Computed values

formula	symmetry	system	theory	result
InAlSe₂	-	ultrathin sheet	PBEsol	ionization energy 5.32 eV
BaBiO₂Cl	Cmcm	-	r2SCAN+D3(BJ)	formation energy -2.29 eV/atom
InGa₂PAs₂	I4̄m2	(100) surface, 4.0 Å film	PBE	computed smallest direct gap 1.180 eV
Sc₄In₃N₇	C2/m	-	B3LYP	computed max. energy gap near EF 2.931 eV; computed E_LUMO − E_HOMO 2.931 eV
LiAlH₄	P4̄3m	(110) surface, 11.3 Å film	r2SCAN	conduction band minimum below the vacuum level 3.12 eV
KNi2Se2	I4/mmm	(100) surface, 7.7 Å film	r2SCAN	mean nearest-neighbour distance 2.505 angstrom; geometric slab thickness excluding atomic radii 6.380 angstrom; minimum distance between any two atoms 2.242 angstrom
MgZn₄S₅	Imm2	(100) surface, 7.6 Å film	HSE06@PBE	ionization energy 6.95 eV
Fe₃Ni₂	C2/m	(110) surface, 3.8 Å film	PBEsol	magnetic moment per atom 1.98 Bohr magnetons per atom